First-principles data

Within MACE-MPA-0 (machine-learned potential), Si<sub>2</sub>CGe (space group Pmn2<sub>1</sub>) is found to have a G<sub>VRH</sub> of 48.34 GPa and a Young's modulus E in the Hill approximation of 128.3 GPa.